Q: What does PBE give for a (10-10) film of AuSn (about 12 Å thick, with Cd for the outermost Sn) (remark: doubtful)?
A: The density of electronic states g(E) within roughly 0.2 eV on either side of the Fermi level is 0.402 states/eV per atom.

Task: estimate the PBE result for ordered Ta0.5Nb0.5Te4 (space group P422) (remark: without LO-TO splitting).
Answer: highest-frequency Γ mode without LO–TO splitting 209 cm^-1